First-principles data

- Mn₃GaVSe₈ (manganese gallium vanadium selenide) [No. 160], +1% (0001) biaxial strain: r2SCAN-L (remark: doubtful) calculated electronic band gap 0.00 eV
- BaZrTi₂O₇ (barium zirconium titanium oxide) [No. 5]: DSH calculated electronic band gap 6.89 eV
- GaAlHg₂Ti₂Hf₂ [No. 25]: HSE12 calculated electronic band gap 0.00 eV
- Pt₂Zn₄GaSi (platinum zinc gallium silicide) [No. 174]: HSE06 calculated electronic band gap 0.00 eV
- Cs₃RbO₂ (cesium rubidium oxide) [No. 115]: HSE06 calculated electronic band gap 2.70 eV
- CaMg₂Hf₉O₃ (calcium magnesium hafnium oxide) [No. 164]: v2-sregTM calculated electronic band gap 0.00 eV
- intermetallic NbMo₆ [No. 69]: HSEsol calculated electronic band gap 0.00 eV
- CdHgS₂ (cadmium mercury sulfide) [No. 160], -0.75% (101̄0) biaxial strain: HSE06 calculated electronic band gap 1.07 eV
- Ba₂HfFeO₆ (barium hafnium iron oxide) [No. 225]: rMS-RPBEl calculated electronic band gap 0.00 eV
- CaRhSe₃ (calcium rhodium selenide) [No. 63]: HSE06 calculated electronic band gap 0.00 eV
- Mg2TiSiN4 [Pm]: N12-SX calculated electronic band gap 4.23 eV
- InSbSeTe₂ [No. 160]: HSE06+D3(BJ) calculated electronic band gap 0.55 eV